Computed values

| Crystal | Symmetry | System | Theory | Remark | Vertical PL energy, conduction band electron captured by the defect at q = +2 [eV] | Franck-Condon photoionization energy for hole release from charge +2 [eV] |
|---|---|---|---|---|---|---|
| β-Si3N4 | P63/m | Si-on-N antisite defect, N site surrounded by 3 Si atoms averaging 1.73 Å away, m_tot(q = +2) = 1 μB, m_tot(q = +1) = 0 μB | r²SCAN | one charge would lose its carrier to a band; such energies were too low in their lab check | 4.47 | 0.51 |